{"formula": "interstitial C at the asymmetric 52.2° grain boundary (3 -4 0)/(2 -11 10) (Σ75) in fcc Ir", "case": "site ranked 145 of 160 from the most stable by a learned potential, 0.9 solute atoms per nm²", "xc": "r²SCAN", "remark": "not checked against measurements; it moved off that site as it relaxed", "energy change on moving the solute from its most stable site in bulk Ir to this site (negative if bound) [eV]": -1.27}